(1 3 5) orthorhombic In2NiPr surface [Cmcm]; r2SCAN (remark: on (135), next to Ni and Pr); r2SCAN final-state (FS) energy of CH4 split into neighbouring adsorbates: 0.01 eV
cobalt blue (Al2CoO4); r2SCAN+U+rVV10; maximum local moment m_max: 2.49 μ_B; magnetisation μ0M: 0.00 T; E(lowest non-FM order) − E(FM): -11 meV per magnetic atom; vs measured: ordered moment = 1.9 μB (spinel, for Co, collinear, along [001])
delafossite CrCuO2; HSE06; theoretical band gap: 3.27 eV; vs measured: band gap = 3.2 eV
trigonal As3B4S4 [P-3]; r2SCAN+rVV10; E_f: -0.34 eV atom⁻¹